Within DFT (LDA), Ta5NbC6 in Pmmm (remark: doubtful) is found to have an electronic density of states near the Fermi level (within about 0.4 eV) of 0.315 states/eV per atom.
A silicon substitutional on arsenic (site 1 of 2) in Al4NAs2Sb in Pmm2 (substituted fraction x = 1/8) was studied in DFT-PBEsol, where its electronic density of states near the Fermi level (within about 0.4 eV) equals 0.136 states/eV per atom.
Within AM05, ThTiB4 in Cmmm is found to have an electronic density of states near the Fermi level (within about 0.4 eV) of 0.339 states/eV per atom.
Within DFT-PBEsol, a tin substitutional on antimony in famatinite (Cu3SbS4) (substituted fraction x = 1/4) is found to have an electronic density of states near the Fermi level (within about 0.4 eV) of 0.319 states/eV per atom.
N substituting for B in Ni2B in I4/mcm (1 in 8) was studied in DFT-PBEsol, where its electronic density of states near the Fermi level (within about 0.4 eV) equals 0.667 states/eV per atom.
Within DFT (LDA), GaAlNAs in P3m1 (under -1% of biaxial strain in the (0001) plane (on the ordered crystal's own axes)) is found to have an electronic density of states near the Fermi level (within about 0.4 eV) of 0.138 states/eV per atom.
Within SCAN, Ta5NbN6 in Pmm2 is found to have an electronic density of states near the Fermi level (within about 0.4 eV) of 0.057 states/eV per atom.
Cl substituting for N in Ti3CN2 in P-3m1 (1 in 8) was studied in DFT-PBE, where its electronic density of states near the Fermi level (within about 0.4 eV) equals 0.387 states/eV per atom.
Iron at a substitutional site in hcp cobalt metal (substituted fraction x = 1/36) was studied in DFT (r2SCAN), where its electronic density of states near the Fermi level (within about 0.4 eV) equals 0.804 states/eV per atom, its spin polarisation near the Fermi level equals -67.07 %, its total magnetization of the cell equals 61.67 μ_B and its highest spin moment of any atom equals 2.815 μ_B.
Within DFT-PBE, Ta4C3 in R3m is found to have an electronic density of states near the Fermi level (within about 0.4 eV) of 0.305 states/eV per atom.
Within revTPSS, Fe2Co3Ni3 in P-4m2 is found to have an electronic density of states near the Fermi level (within about 0.4 eV) of 0.785 states/eV per atom, a spin polarisation near the Fermi level of -55.37 % and a highest spin moment of any atom of 2.798 μ_B.
A neutral molybdenum vacancy (site 3 of 3) in Mo3ReS8 in Pmm2 (supercell of 24 atoms) was studied in r2SCAN+D3(BJ), where its electronic density of states near the Fermi level (within about 0.4 eV) equals 0.587 states/eV per atom.
Within rev-vdW-DF2, TaWSe4 in P-6m2 is found to have an electronic density of states near the Fermi level (within about 0.4 eV) of 0.373 states/eV per atom.
Within DFT (LDA), Sb substituting for S (site 1 of 3) in Ta2PdS6 in C2/m (1 in 18) is found to have an electronic density of states near the Fermi level (within about 0.4 eV) of 0.266 states/eV per atom.
PtPd2NiSi4 in Pm was studied in DFT (r2SCAN), where its electronic density of states near the Fermi level (within about 0.4 eV) equals 0.263 states/eV per atom.
A neutral copper vacancy in IrCuAl4 in I422 (supercell of 24 atoms) was studied in DFT (r2SCAN), where its electronic density of states near the Fermi level (within about 0.4 eV) equals 0.383 states/eV per atom.
A manganese substitutional on cobalt in CoNiSi4 in P4/mmm (substituted fraction x = 1/4) was studied in DFT-PBEsol, where its electronic density of states near the Fermi level (within about 0.4 eV) equals 0.295 states/eV per atom.
Within DFT (r2SCAN), Nb substituting for Ta in TaRe in Cmmm (1 in 16) is found to have an electronic density of states near the Fermi level (within about 0.4 eV) of 0.480 states/eV per atom.
A neutral O interstitial in Ba2TiTaO6 in P4/mmm (30-atom cell) was studied in DFT-PBEsol (remark: doubtful: the average over energy may be far from the value at the Fermi level itself, and can even change the other way), where its electronic density of states near the Fermi level (within about 0.4 eV) equals 0.128 states/eV per atom.
Ga substituting for Fe in FePtPdNi in Pmmm (25% Ga) was studied in WC, where its electronic density of states near the Fermi level (within about 0.4 eV) equals 0.843 states/eV per atom, its spin polarisation near the Fermi level equals -41.25 %, its total magnetization of the cell equals 14.28 μ_B and its highest spin moment of any atom equals 3.053 μ_B.
Ti5Al2C3 MAX phase was studied in DFT-PBE, where its electronic density of states near the Fermi level (within about 0.4 eV) equals 0.356 states/eV per atom.
Within DFT (r2SCAN), Ca2Al3As3 in P4mm is found to have an electronic density of states near the Fermi level (within about 0.4 eV) of 0.249 states/eV per atom.
Neutral antisite tungsten on the aluminum sublattice (site 2 of 5) in WMoAl10 in P312 (supercell of 36 atoms) was studied in DFT-PBE, where its electronic density of states near the Fermi level (within about 0.4 eV) equals 0.292 states/eV per atom.
Within DFT-PBE, VMoB4 in Pmmm is found to have an electronic density of states near the Fermi level (within about 0.4 eV) of 0.448 states/eV per atom.